- BiSb3SSeTe4 in Cm: mTASK hole mass (harmonic mean over directions) 0.227 m_e
- Al1 Ta2 Zn1 in #38: DFT (PBEsol) (remark: without LO-TO splitting) top optical phonon 383 cm⁻¹
- BaCoAsO6 in P312: r2SCAN meta-GGA mean electron mass 2.20 electron masses
- Ba2Ca4HfO8 in I4/mmm: DFT (PBEsol) volume 16.6 Å³ per atom
- Ag1 H4 Mo1 N1 Se4 in #82: HSE06+D3 calculated band gap 1.57 eV
- Al3 Ga4 In1 N8 in #160: r2SCAN meta-GGA energy of formation -0.89 eV per atom
- Bi1 Ir1 O6 Sr2 in #2: r2SCAN meta-GGA (remark: not the ground state; doubtful) bulk modulus 133 GPa
- Sc3RuAg2 in P4/mmm, on the lattice of Sc3RuPt2: DFT (PBEsol) resistivity from phonons at 300 K (in the basal plane) 13.02 μΩ cm, resistivity from phonons at 300 K (along c) 10.42 μΩ cm, electron-phonon coupling constant λ 0.259, electrons' mean free path at 300 K 8.427 nm